GeSiCSn [Pmm2, orthorhombic] by TPSS (remark: doubtful: it includes the strain energy of another functional's geometry) -> ΔEf 0.4 eV atom⁻¹
Ba3SrTi2O8 [Amm2] by MACE-MPA-0 (machine-learned potential) -> ΔEf -3.1 eV atom⁻¹
PbTi2SnO6 [P4/mmm, tetragonal] by PBEsol -> ΔEf -2.4 eV atom⁻¹
Ba2YZn4O8 [Cmmm] by PBE -> ΔEf -2.0 eV atom⁻¹
SrCaTi2O6 [Fm-3m, cubic] by LDA (remark: doubtful: it includes the strain energy of another functional's geometry) -> ΔEf -3.5 eV atom⁻¹
Co3Ag2B2 [Pbam, orthorhombic] by PBE -> ΔEf 0.2 eV atom⁻¹
ZrTiN2 [P4/mmm, tetragonal] by LAK (remark: doubtful: it includes the strain energy of another functional's geometry) -> ΔEf -1.7 eV atom⁻¹
Cs2TaNbO6 [P4/mmm, tetragonal] by r2SCAN (remark: doubtful: it includes the strain energy of another functional's geometry) -> ΔEf -2.5 eV atom⁻¹
HfTi3Si2Ge2 [Pm, monoclinic] by PET-OMAD-S (machine-learned potential) -> ΔEf -0.8 eV atom⁻¹
Cu3Fe2Ni5 [P4/mmm, tetragonal] by WC (remark: doubtful: it includes the strain energy of another functional's geometry) -> ΔEf 0.1 eV atom⁻¹
In2BAl2As5 [R3m] by PBEsol -> ΔEf -0.1 eV atom⁻¹
RbHgBr3 [Pm-3m, cubic] by PBE -> ΔEf -1.1 eV atom⁻¹
HfZrNiAl [F-43m, cubic] by PET-OMat-S (machine-learned potential) -> ΔEf 0.0 eV atom⁻¹
Ni2CuSn [F-43m, cubic] by PBEsol -> ΔEf -0.1 eV atom⁻¹
CsScHf2O6 [P4/mmm, tetragonal] by SCAN (remark: doubtful: it includes the strain energy of another functional's geometry) -> ΔEf -3.2 eV atom⁻¹
Ca2SbTaO6 [I4/m, tetragonal] by LDA -> ΔEf -2.8 eV atom⁻¹
Ca2ZrSnO6 [Pmm2] by PBEsol -> ΔEf -2.8 eV atom⁻¹
HfSnI8 [P2, monoclinic] by r2SCAN (remark: doubtful: it includes the strain energy of another functional's geometry) -> ΔEf -0.9 eV atom⁻¹
MoGeSi [I4mm, tetragonal] by PBE -> ΔEf -0.3 eV atom⁻¹
ZnGeO2 [P4/nmm, tetragonal] by r2SCAN -> ΔEf -1.1 eV atom⁻¹
Pb2YTaF12 [C222, orthorhombic] by SCAN (remark: doubtful: it includes the strain energy of another functional's geometry) -> ΔEf -3.3 eV atom⁻¹
Cr4ZnSiC2 [P-6m2, hexagonal] by LDA (remark: doubtful: it includes the strain energy of another functional's geometry) -> ΔEf -0.2 eV atom⁻¹
LaY2LuO6 [Pm, monoclinic] by r2SCAN (remark: doubtful: it includes the strain energy of another functional's geometry) -> ΔEf -3.8 eV atom⁻¹
Cr6B2Sn5 [Amm2, orthorhombic] by PBE -> ΔEf 0.2 eV atom⁻¹